{"compound": "1T-niobium(IV) sulfide", "method": "optB86b-vdW", "N(E) within ~0.4 eV of E_F [states/eV per atom]": 0.514}
{"compound": "Ta23TiAl6C18", "space_group": "P31m", "method": "PBEsol", "N(E) within ~0.4 eV of E_F [states/eV per atom]": 0.293}
{"compound": "intermetallic HfRh2Ag", "space_group": "P4/mmm, #123", "system": "neutral Hf_Ag, cell size N_atoms = 32", "method": "LDA", "remark": "doubtful", "N(E) within ~0.4 eV of E_F [states/eV per atom]": 0.474}
{"compound": "Ba2P (barium phosphide)", "space_group": "Cmce, #64", "system": "Cs_Ba, substitution level 1/16", "method": "PBEsol", "N(E) within ~0.4 eV of E_F [states/eV per atom]": 0.634}
{"compound": "SnGe7 (tin germanide)", "space_group": "C2/m, #12", "system": "Bi_Sn, substitution level 1/4", "method": "HSE06", "N(E) within ~0.4 eV of E_F [states/eV per atom]": 0.139}
{"compound": "Nb2WVS8 (niobium tungsten vanadium sulfide)", "space_group": "Pmm2, #25", "system": "neutral Va_S (site 1 of 4), cell size N_atoms = 24", "method": "r2SCAN+D3(BJ)", "N(E) within ~0.4 eV of E_F [states/eV per atom]": 0.478}
{"compound": "L12 CuAu3", "system": "Fe_Cu, substitution level 1/8", "method": "r2SCAN+rVV10", "N(E) within ~0.4 eV of E_F [states/eV per atom]": 0.354, "spin polarization near the Fermi level [%]": -21.08, "cell spin magnetic moment [Bohr magnetons]": 3.335, "largest local spin magnetic moment μ_spin [Bohr magnetons]": 3.372}
{"compound": "intermetallic CaMg5Sc4", "space_group": "P4/mmm, #123", "system": "neutral Sc_Mg (site 1 of 3), cell size N_atoms = 40", "method": "r2SCAN+D3(BJ)-ATM", "N(E) within ~0.4 eV of E_F [states/eV per atom]": 1.021}
{"compound": "intermetallic TaAl", "space_group": "I4_1/amd, #141", "system": "Ge_Al, substitution level 1/18", "method": "r2SCAN+SOC", "N(E) within ~0.4 eV of E_F [states/eV per atom]": 0.521}
{"compound": "VWPt6", "space_group": "P-6m2", "method": "HISS", "N(E) within ~0.4 eV of E_F [states/eV per atom]": 0.371}
{"compound": "VMoS3Se", "space_group": "Pmm2, #25", "system": "neutral Cu_i, cell size N_atoms = 24", "method": "LDA", "N(E) within ~0.4 eV of E_F [states/eV per atom]": 0.440}
{"compound": "Hf6O", "space_group": "R-3", "method": "PBEsol", "N(E) within ~0.4 eV of E_F [states/eV per atom]": 0.590}
{"compound": "Ni3CoGe2Si2", "space_group": "Amm2, #38", "system": "Ir_Co, substitution level 1/4", "method": "PBEsol", "N(E) within ~0.4 eV of E_F [states/eV per atom]": 0.256}
{"compound": "Fe7B3 (iron boride)", "space_group": "P6_3mc, #186", "system": "neutral B_Fe (site 1 of 3), cell size N_atoms = 40", "method": "PBEsol", "N(E) within ~0.4 eV of E_F [states/eV per atom]": 0.896, "spin polarization near the Fermi level [%]": -6.75, "cell spin magnetic moment [Bohr magnetons]": 44.09, "largest local spin magnetic moment μ_spin [Bohr magnetons]": 1.915}
{"compound": "Ni3Ti-type Pd3Ti", "system": "Au_Pd (site 1 of 2), doped with 8.33% gold", "method": "optB86b-vdW", "N(E) within ~0.4 eV of E_F [states/eV per atom]": 0.719}
{"compound": "intermetallic La2Sc", "space_group": "R32, #155", "system": "Sr_La (next to 6 La and 6 Sc), substitution level 1/16", "method": "HSE06", "N(E) within ~0.4 eV of E_F [states/eV per atom]": 1.272}